Computed values

According to MACE-MPA-0 (machine-learned potential), neutral Se on the Ga site (next to 1 Ga, 1 S and 2 Se) in a sheet of ordered GaSe0.5S0.5 (32-atom cell, from the pure elements) has a formation energy of 2.72 eV.

According to DFT (LDA), a nanosheet of monoclinic SnPt3S2Se6 (space group No. 6) (1 layer) (remark: doubtful) has an ionization potential of 5.77 eV.

At the HSE06+D3 level, Ti substituting for Ge in GeS2 (space group P42/nmc) (1 in 8) shows an a of 3.493 Å, a cell length c of 11.45 Å, a mean distance between the dopant and its 4 nearest neighbours of 2.259 Å and a relative change in volume per atom of 1.195 %.

At the HISS+SOC level, the (11-20) surface of MgCd2SSe2 (space group P3m1) (3.9 Å film) shows a calculated smallest direct gap of 3.286 eV.

At the r2SCAN+SOC level, the (110) surface of TiV2Ru (space group F-43m) (8.5 Å film) shows a DOS within ~0.2 eV of E_F of 1.178 states/eV per atom.

According to DFT (r2SCAN), the (110) surface of tetragonal TaNbMoMn (space group No. 99) (11.0 Å film) (remark: doubtful: the cells may be in different spin or electronic states, so their differences needn't come from the stated change) has an average nearest-neighbor distance ⟨d_NN⟩ of 2.616 Å, a film thickness t from the outermost nuclear positions of 8.971 Å and a shortest interatomic contact of 2.476 Å.

At the hybrid DFT (HSE06) level, a neutral missing O atom (site 3 of 3) in monoclinic NiSiO3 (space group No. 15) (40-atom cell) shows a calculated widest gap in the density of states around E_F of 4.132 eV, a calculated energy gap between occupied and unoccupied states of 4.132 eV, a net spin magnetic moment per cell of 16 μ_B and a maximum local spin moment of 1.770 μ_B.

At the rVV10 level, Te-site Sb (3-fold site) in monoclinic Sn2Ge2Se3Te (space group No. 6) (1 in 4) shows a calculated widest gap in the density of states around E_F of 0.427 eV and a calculated energy gap between occupied and unoccupied states of 0.000 eV.

According to HSE12s, S substituting for O (site 4 of 4) in Ba3Sr4O7 (space group Immm) (1 in 14) has a calculated widest gap in the density of states around E_F of 3.782 eV and a calculated energy gap between occupied and unoccupied states of 3.782 eV.

At the DFT-PBEsol level, the (110) surface of RhPtNi2 (space group P4mm) (5.7 Å film) (remark: doubtful) shows a magnetization M of 0.54 Bohr magnetons per atom.

According to DFT (LDA), the (001) surface of tetragonal SnGe2 (space group No. 141) (18.0 Å film, hydrogen-capped) has an ionization potential of 4.13 eV.

At the DFT (r2SCAN) level, the (110) surface of orthorhombic Zn3S2Se (space group No. 36) (7.6 Å film) shows an electron affinity χ of 3.30 eV.

At the DFT-PBEsol level, a thin (110)-oriented layer of CoPt5 (about 8 Å thick ({100} on the underlying cubic axes), with Ni for the outermost Co) shows a vacuum work function of 5.61 eV.

According to DFT-PBEsol, a (001) film of TiIn (about 10 Å thick ({10-10} on the underlying hexagonal axes), with Cd for the outermost In) has a DOS within ~0.2 eV of E_F of 1.078 states/eV per atom, an electron spin polarization in an energy window around E_F of 9.39 % and a maximum local spin moment of 1.265 μ_B.

At the DFT (r2SCAN) level, the neutral Mn self-interstitial in tetragonal CsLiMnTe2 (space group No. 119) (45-atom cell, from the pure elements) (remark: not the ground state) shows a formation energy of 2.20 eV.

At the DFT (r2SCAN) level, Ga substituting for Ti in BaAg2TiF8 (space group P2/m) (1 in 4) shows a calculated widest gap in the density of states around E_F of 2.216 eV and a calculated energy gap between occupied and unoccupied states of 0.000 eV.